When P on Si's site with added H near the interface of nitrided SiO2 on the polar faces of 4H-SiC (4H-SiC (0001) Si-face/SiO2 after nitridation, interface 1, 3.3 Å into the 4H-SiC) is calculated with r2SCAN meta-GGA (remark: one site in one model; the passivant doesn't stay bonded at the defect; this method missed its lab check), the C-H bond length (charge state 0) is 1.153 Å, the harmonic C-H stretch wavenumber (charge state 0) is 2064 cm-1, the anharmonic C-H stretch wavenumber (charge state 0) is 1672 cm-1, the harmonic C-D stretch wavenumber (charge state 0) is 1516 cm-1 and the anharmonic C-D stretch wavenumber (charge state 0) is 1284 cm-1.